We ran ωB97X-D3(BJ) on gaseous Ru(allyl)2(cod)⁺ (doublet, cation of: bis(allyl)(1,5-cyclooctadiene)ruthenium) and found that its highest Hirshfeld spin population on one allyl ligand is 0.1 and its Hirshfeld spin population on the 1,5-cyclooctadiene ligand is 0.18.